Computed values

[r2SCAN+rVV10] ordered HgSn0.5Si0.5P2 (I-4): heat of formation = -0.06 eV atom⁻¹